First-principles data

Q: What does PBE give for In₅GaSbPAs₄ (Pm, monoclinic)?
A: The mass density is 5.203 g/cm^3, the mean NN distance is 2.621 angstrom, the a is 7.552 angstrom, the cell parameter along the b axis is 4.339 angstrom, the c is 10.68 angstrom and the lattice angle β of the conventional cell is 90.10 °.